DFT results

Crystal, Space group, System, Functional, Result
Ir7Ge2Si2, P3m1, -, LDA, D(E) averaged from about 0.4 eV below to about 0.4 eV above EF 0.530 states/eV per atom
Al2B4N5P, Cm, at 0.5 GPa, rVV10, D(E) averaged from about 0.4 eV below to about 0.4 eV above EF 0.092 states/eV per atom
Al6Cu4CoRu, P2/m, at 6 GPa, revPBE, D(E) averaged from about 0.4 eV below to about 0.4 eV above EF 0.422 states/eV per atom
RhIr, Pmmm, -, TPSS, D(E) averaged from about 0.4 eV below to about 0.4 eV above EF 1.152 states/eV per atom
Ge9Si2C5, Pm, at 12 GPa, PBEsol, D(E) averaged from about 0.4 eV below to about 0.4 eV above EF 0.265 states/eV per atom
WO2, P21/c, -, LAK, D(E) averaged from about 0.4 eV below to about 0.4 eV above EF 0.132 states/eV per atom
Ru6NbTa5, C2/m, -, r2SCAN, D(E) averaged from about 0.4 eV below to about 0.4 eV above EF 0.766 states/eV per atom
ZrTa3C4, C2/m, +1% biaxial strain in the (001) plane, PBE, D(E) averaged from about 0.4 eV below to about 0.4 eV above EF 0.295 states/eV per atom
ScBAs2, Amm2, -, r2SCAN, D(E) averaged from about 0.4 eV below to about 0.4 eV above EF 0.211 states/eV per atom
Co8WTi3, R3m, -, r2SCAN, D(E) averaged from about 0.4 eV below to about 0.4 eV above EF 1.370 states/eV per atom
copper cobalt tin selenide (Cu2CoSnSe4), Fmm2, at 3 GPa, PBEsol, D(E) averaged from about 0.4 eV below to about 0.4 eV above EF 0.491 states/eV per atom; highest spin moment of any atom 1.690 μB
VNbTaN3, Pm, (100) in-plane biaxial strain of +1.2%, PBE, D(E) averaged from about 0.4 eV below to about 0.4 eV above EF 0.142 states/eV per atom; strain-induced change in total energy 6.300 meV per atom; direction-averaged in-plane stress σip (positive for tension) 8.383 GPa
Ge3C2S2, P3, (0001) in-plane biaxial strain of +3%, LDA, D(E) averaged from about 0.4 eV below to about 0.4 eV above EF 0.176 states/eV per atom
VNbTi2O8, Cmm2, at 3 GPa, PBEsol, D(E) averaged from about 0.4 eV below to about 0.4 eV above EF 0.391 states/eV per atom; spin polarization near the Fermi level 73.03 %; highest spin moment of any atom 1.130 μB
GaB5N4P2, P3m1, -, LDA, D(E) averaged from about 0.4 eV below to about 0.4 eV above EF 0.069 states/eV per atom
Ca2Cu, Pnma, +1.2% uniaxial strain along [100], PBE+D3(BJ), D(E) averaged from about 0.4 eV below to about 0.4 eV above EF 0.779 states/eV per atom; strain-induced change in total energy 0.717 meV per atom; uniaxial stress (tension positive) 0.330 GPa
Ag3Bi2SbO6, P-3m1, -, r2SCAN, D(E) averaged from about 0.4 eV below to about 0.4 eV above EF 0.094 states/eV per atom
TiTaNbRu9, P4mm, on the lattice of TiTaNbCo9, r2SCAN, D(E) averaged from about 0.4 eV below to about 0.4 eV above EF 0.806 states/eV per atom
NbW3O8, P2/m, constrained to the Ti3NbO8 lattice, PBE, D(E) averaged from about 0.4 eV below to about 0.4 eV above EF 0.562 states/eV per atom
Zr2NbAl9, C2/m, -, PBE, D(E) averaged from about 0.4 eV below to about 0.4 eV above EF 0.306 states/eV per atom
ordered W0.5Mo0.5Si2, Cmme, (010) in-plane biaxial strain of +1%, WC, D(E) averaged from about 0.4 eV below to about 0.4 eV above EF 0.118 states/eV per atom
Pd4Au3Ag2Sn3, P-3m1, +1.2% biaxial strain in the (11-20) plane, PBEsol, D(E) averaged from about 0.4 eV below to about 0.4 eV above EF 0.399 states/eV per atom; strain-induced change in total energy 2.103 meV per atom; direction-averaged in-plane stress σip (positive for tension) 1.585 GPa
ordered Ni2Ge0.25Si0.75, Pm, "-3.6% [001] uniaxial strain, lateral dimensions fixed", PBE, D(E) averaged from about 0.4 eV below to about 0.4 eV above EF 0.408 states/eV per atom; strain-induced change in total energy 15.76 meV per atom; uniaxial stress (tension positive) -13.04 GPa
TaSiCSn, P3m1, at 20 GPa, PBEsol, D(E) averaged from about 0.4 eV below to about 0.4 eV above EF 0.636 states/eV per atom